Simulation summary

Compound	Symmetry	System	Method	Remark	Result	experimental value
the reaction Ni(CH2CHCH2)(Cp)* → Ni(cyclo[CCHCHCHCH])(CH2CHCH2)* + H* on Al/Ni-terminated NiAl(110) precovered with 12.8 Al per nm²	-	0.94 nm² cell	RPBE//rev-vdW-DF2	the surface itself rearranges; a lower path, on which other bonds change too, may exist	Ea from the adsorbed reactant 2.18 eV; energy of the activated complex relative to the reactant in the gas phase 1.57 eV	-
α-quartz SiO2	P3221	Al on Si's site next to Sn on Si's site, charge 0, spin 1/2, about C1 symmetry	HSE06	HSE06, which gave the structure, may spread the hole too far	total net spin on aluminum atoms -0.01 electrons; total net spin on oxygen atoms 1.02 electrons; total net spin on silicon atoms 0.00 electrons; total net spin on tin atoms -0.01 electrons	-
amorphous HfO2 bearing 6.7 fluorine atoms per square nanometer	-	Cl atom (bonded to Al, and to Hf of the surface; one of 2 alike) of intact adsorbed AlCl3, adsorbed at a surface density of 0.84 × 10¹⁴ per cm²	HSE06 ΔSCF on r²SCAN+rVV10 geometries	not checked against measurements; one small patch, and a learned potential made the glass; the surface is metastable, as it has a lower form	Cl 2p3/2 binding energy shift relative to Cl bonded to Al in gas-phase AlCl3 -0.48 eV	-
reconstructed adsorbate-free β-Si3N4(0001)	-	one impact of a neutral 25 eV Ar atom, incidence ⊥ surface, N 1.78 Å off the incident axis at depth 0.8 Å, Si 0.46 Å off it at depth 1.9 Å, slab T = 0 K, depth from the top host atom (+ below, − above)	r²SCAN molecular dynamics	one trajectory, not a mean	kinetic energy of the projectile at t = 1.2 fs 25.03 eV; kinetic energy of the projectile at t = 7.1 fs 24.89 eV; kinetic energy of the projectile at t = 13.1 fs 23.94 eV; kinetic energy of the projectile at t = 19.2 fs 20.49 eV; kinetic energy of the projectile at t = 26.4 fs 9.94 eV; kinetic energy of the projectile at t = 28.3 fs 6.58 eV	-
single H trapped at an O vacancy in amorphous Sn–Zn–O with an Sn:Zn cation ratio of 1:2	-	-	HSE06	a learned potential made the glass; not checked against measurements; leaves out levels buried in the valence band; some of its traps are shallow in r2SCAN, and may ionise in a larger cell	SD over sites of the filled KS defect level, q = -1 0.54 eV	-
an adlayer of MeCp on Si-terminated HfSi(210) (axes b < c < a)	-	2.14 nm² cell	optB88-vdW//rev-vdW-DF2	not checked against measurements	mean formation energy per adsorbate at 3.3 per nm², against CH4(g) and H2(g) 5.23 eV	-
a-GaZnO (Ga:Zn = 1:2)	-	O atom (neighbours Zn at 1.86 Å (which has 4 O), Zn at 1.88 Å (4 O), Zn at 1.91 Å (4 O)), pristine, quenched model 6, 1 eV broadening, energies calibrated against the measured ZnO peak	LAK with a full core hole on r²SCAN geometries	such values missed their lab check; a learned potential made the glass	oxygen K-edge photoabsorption onset (defined by σ reaching 0.25 Mb) 531.51 eV; E_centroid (O K-edge XAS, 528–548 eV) 538.54 eV; X-ray energy at which the O K-edge absorption has its only peak 535.5 eV	-
TaF adsorbed on the Si-terminated TaSi2(10-12) surface pre-covered by 3.9 Cl nm⁻²	-	surface cell area 1.53 nm²	RPBE//rev-vdW-DF2	the same calculation in rev-vdW-DF2 missed its lab check on clean surfaces	formation energy E_f with respect to solid tantalum and gaseous HF and H2 -1.39 eV; weakening of adsorption relative to the clean surface (positive if weaker) 0.26 eV	-
a-InGaO (In:Ga = 1:5)	-	O atom (bonded to 4 Ga at 1.90 to 2.13 Å), no defects, quench #5	HSE06 on r²SCAN geometries	such values missed their lab check; a learned potential made the glass	¹⁷O quadrupolar coupling constant C_Q -2.88 MHz	-
GeO2 film on the Ge(001) substrate	-	O atom (bonded to 2 Ge at 1.74 to 1.76 Å with an angle of 151°; 3.0 Å from the defect's centre; 1.3 Å into the amorphous GeO2 from the interface) at an O vacancy (charge 0; 0.1 Å into the amorphous GeO2 from the interface) in a stack	PBEsol ΔSCF on HSE06 geometries	atoms' shifts narrowly missed their lab check; one small model of the interface	O 1s binding energy shift with respect to the same atom without the defect -0.47 eV; initial-state contribution to the O 1s core-level shift relative to the same atom without the defect -0.17 eV; O 1s chemical shift due to final-state effects, relative to the same atom in the defect-free system -0.30 eV	-
rutile SnO2	P42/mnm	Au on Sn's site, charge -1, spin 1, about D2h symmetry, nucleus: O with 2 Sn at 2.02 Å and 1 Au at 2.13 Å, 2.13 Å from the atom with the most spin, mean of 2 alike	r²SCAN on HSE06 geometries	the ground state is unsure	oxygen-17 quadrupole coupling constant (QCC) 7.41 MHz; local spin population from Voronoi analysis 0.128 electrons	-
wurtzite AlN with Sr on 12.5% of the cation sites and Ti on 12.5% of the cation sites	-	stress-free, one quasi-random Al36Sr6Ti6N48 cell, uniform polarization reversal through the layered hexagonal structure	r²SCAN	not checked against measurements	barrier height for polarization switching 224.9 meV per formula unit; end-point energy difference of the switching path (final minus initial) at fixed dopant arrangement -4.4 meV per formula unit; half the switched polarization along c 122.8 μC/cm²	-
Mo(PF3)6(a) → Mo(PF3)5(a) + PF3(a) on oxygen-precovered molybdenum (110) at 6.8 O nm⁻²	-	surface cell area 1.75 nm²	harmonic transition-state theory on r²SCAN+rVV10//rev-vdW-DF2	the same calculation in rev-vdW-DF2 missed its lab check on clean surfaces' barriers; a bond is so stretched that an adsorbate may be little more than its pieces	300 °C reverse rate constant per site at unit coverages, log10(k/s⁻¹) -11.2	-
migration of S along a Σ3 [1-10](112) symmetric tilt grain boundary in fcc-Rh	-	-	PBEsol	the same calculation in r2SCAN missed its lab check	activation enthalpy of diffusion in the [1-10] direction, including any defect formation enthalpy 0.86 eV; activation enthalpy of diffusion in the [11-1] direction, including any defect formation enthalpy 2.60 eV; change in diffusion activation energy from bulk to boundary (direction of lowest activation energy) -1.65 eV; difference between grain-boundary and bulk activation energies plus segregation energy (lowest-barrier direction) -2.97 eV	-
a free-standing (001) film of 6 cation layers cut from antipolar orthorhombic (Pbca) Hf0.5Zr0.5O2	-	indexed on a 10.0 × 5.2 × 5.1 Å cell, Hf and Zr in alternate planes, with 2 × (O replaced by NH) on each face per 53 Å² cell	one-shot HSE06 on r²SCAN+rVV10 orbitals and geometries	not checked against measurements; the bare film is only metastable	reaction energy ΔE per replacement of O with NH on the pristine film, consuming NH3 and releasing H2O (negative if favourable) 1.022 eV	-
zircon-type hafnium(IV) silicate	-	Hf-site Ti (TiHf), total magnetic moment 1 μB for q = +1 and 0 μB for q = 0	DD-r²SCAN	-	mass-weighted displacement ΔQ between charge states +1 and 0 3.40 amu^½ Å; largest single-atom relaxation between charge states +1 and 0 0.37 Å	-
TiI4 adsorbate on the Al termination of Al3Ti(110) with an existing CH3CH(CH2)CH3 adlayer (3.6 CH3CH(CH2)CH3 nm⁻²)	-	surface cell area 1.4 nm²	rev-vdW-DF2	it may split as it lands	d_max(Ti-I) within the adsorbate 2.61 Å	-
4H-carborundum	-	P-Cl pair (PSi–ClC), 4H polytype, charge +1, spin 1/2, on the hexagonal site of C and the hexagonal site of Si, about Cs symmetry, nucleus: C with 4 Si at 1.83 to 1.90 Å, 1.83 Å from the atom with the most spin	r²SCAN on HSE06 geometries	-	local spin population from Voronoi analysis 0.026 electrons	-
clean m-ZrO2(-111)	-	C atom (in CH3S; bonded to 3 H and S) of reacted MeSH (split into CH3S (on Zr) and H (on O)), adsorbed at a surface density of 0.75 × 10¹⁴ per cm²	r²SCAN on r²SCAN+rVV10 geometries	other products may be lower	Q_Bader of C (ground state) -0.19 e; net Bader charge of the core-ionized carbon atom, core-hole charge included -1.16 e; change in adsorbate Bader electron population from the ground state to the core-hole state (overestimates electron transfer) 0.24	-
p(2×2) asymmetric-dimer model of clean Si(100)	-	one impact of a neutral 35 eV Ar atom, θ = 0°, impact point 0.1 Å from the centre of the largest gap among the topmost atoms, trajectory 2.00 Å from Si 1.4 Å beneath the top and 0.10 Å from Si 2.7 Å beneath the top, T = 0 K	r²SCAN molecular dynamics	not checked against measurements; the slab is thin for this impact; one trajectory, not a mean	outgoing kinetic energy of the scattered argon projectile 0.92 eV; ratio of outgoing to incoming kinetic energy for scattered argon 2.6 %; kinetic energy of the Si ejected from the back 9.72 eV; exit angle of the Si ejected from the back (from the normal) 6 degrees; θf (scattered Ar, from normal) 4 °; total scattering angle of reflected Ar with respect to the incident beam direction 176 °	-
α-quartz germanium(IV) oxide	No. 152	diffusion of the C_O-V_O complex, path: the lowest for long-range travel, charge 0	HSE06	a rival form or path lies close; the supercell may bias an open shell's anisotropy; not checked against measurements	biaxial strain sensitivity of the activation energy for migration, (001) plane, tension positive 22 meV/%; smallest signed change in migration barrier per unit tensile strain over all orientations, uniaxial stress along [100] 0 meV/%; max. dE_m/dε over orientations (uniaxial stress ∥ [100], tensile ε > 0) 17 meV/%	-
AlCp adsorbed on Al/Ru-terminated RuAl(110)	-	-	detailed balance with unit sticking on RPBE//rev-vdW-DF2	the same calculation in rev-vdW-DF2 missed its lab check on binding energies; an adsorbate's ring lies on the surface, and has nearly left its metal	log10 k_des (s⁻¹) at 200 °C 1.8; log10 k_des (s⁻¹) at 300 °C 4.6; log10 k_des (s⁻¹) at 400 °C 6.5	-
gas-phase dissociative electron attachment e⁻ + NiH(iPr-amd) → NiH + iPr-amd⁻	-	iPr-amd: N,N'-diisopropylacetamidinato	r²SCAN-D4//ωB97X-D3(BJ)	not checked against measurements	reaction threshold energy from thermochemistry at 0 K 1.44 eV	-
aluminium nitride (AlN)	-	Ti-O pair (TiAl–ON), spin-3/2 center with charge -1 and roughly C1 symmetry	DD-PBE0 on HSE06 geometries	-	total net spin on aluminum atoms 0.56 electrons; total net spin on nitrogen atoms 0.41 electrons; total net spin on oxygen atoms 0.13 electrons; total net spin on titanium atoms 1.90 electrons	-
VN	P-6m2	dissolved Ti, rich limits set by the pure elements or spontaneous vacancies, ignoring other compounds	optB86b-vdW on r²SCAN geometries	the same calculation in r2SCAN missed its lab check	equilibrium activation energy Q for diffusion via V vacancies in the V-rich limit, measured from its lowest-energy site 6.96 eV; activation energy for V-vacancy-mediated diffusion at equilibrium under N-rich conditions, referenced to the most stable site 4.23 eV	-
Sb	R-3m	(01-12) surface, A7 structure, 15.8 Å slab, relaxed in the 1×1 cell, cut between atomic planes 2.92 Å apart	r²SCAN	may depend on the slab's thickness	workfunction 4.26 eV	Sb (rhombohedral, R-3m): work function 4.6 eV
a single Au adatom at a close-packed step of Ta(110)	-	-	r²SCAN+rVV10	this method missed its lab check on barriers; the slab's magnetism may be an artefact	edge-diffusion activation barrier at the lower step edge (hop mechanism) 0.462 eV	-
pristine Si0.5Ge0.5(100) with buckled dimers in a p(2×2) arrangement	-	surface Si atom (bonded to H, 2 Si and Ge; 0.7 Å below the adsorbate-free surface's top heavy atom) beside intact adsorbed SiHMe3, adsorbed at a surface density of 0.82 × 10¹⁴ per cm²	r²SCAN ΔSCF on r²SCAN+rVV10 geometries	its lab check passed, but had no case like this; one random arrangement of the alloy	Si 2p3/2 BE (vs. E_vac of the adsorbate-free surface, one-point calibration to experiment) 104.71 eV; Si 2p3/2 relative binding energy (substrate line set to zero) 0.50 eV; Si 2p3/2 core-level shift excluding final-state screening, relative to the same line of the substrate 0.45 eV; screening component of the substrate-referenced silicon 2p3/2 binding-energy shift 0.05 eV	-
zinc telluride (ZnTe)	-	Zn-site C (CZn), neutral, defect concentration 1 × 10²⁰ cm⁻³	PBEsol (partly with r²SCAN force constants) + T-matrix and Boltzmann transport	the same calculation in r2SCAN missed its lab check; from a small supercell, whose images affect the defect strongly	LTC at 300 K with the defect modelled solely by its mass difference ΔM 19.9 W m-1 K-1; phonon thermal conductivity at 300 K with defect-induced force-constant changes but no mass difference 11.3 W m-1 K-1	-
polar orthorhombic ZrO2 (space group 29) with cation-site Ga at 12.5% and compensating O vacancies on 3.12% of the O sublattice	-	Zr28Ga4O62 SQS (one configuration), (111) film, in-plane strain 0% biaxial, single domain, long axis labelled 1, polarization axis labelled 3 with its sense taken from the fluorite parent	r²SCAN+rVV10	not checked against measurements; the polar phase is strongly distorted	elastic constant C11 291 GPa; elastic constant C22 359 GPa; elastic constant C33 368 GPa; elastic constant C23 128 GPa; elastic constant C13 92 GPa; elastic constant C12 129 GPa	-
gas-phase ligand-exchange intermediate (reactants RhCl(CO)2 + BBr3, products RhBr(CO)2 + BBr2Cl)	-	spin singlet, original and newly formed bonds coexisting	ωB97X-D3(BJ)	-	distance between the B and Cl atoms that become bonded in the reaction 1.92 Å; B-Cl Mayer bond order (bond formed by the reaction) 0.85	-
amorphous Y2Si2O7	-	reaction Si-O + NH3 → Si-NH2 + H-O of one molecule with one Si-O bond, at one 1.65 Å bond picked for a low product, with the attacked Si bonded to 4 O, and the leaving O to 1 Si and 2 Y at angles of 92° and 122° to the bond	transition-state theory on r²SCAN+rVV10	not checked against measurements; a learned potential made the glass; other bonds change too; the search is unsure in glasses with a metal; includes the molecule's move from another atom, where it may react more easily; rough, as the saddle's unstable mode wasn't resolved; no tunnelling or back reaction	intrinsic rate constant at 400 °C with the molecule in place at the bond (log10 of the value in s⁻¹) 7.0; intrinsic rate constant at 900 °C with the molecule in place at the bond (log10 of the value in s⁻¹) 9.4	-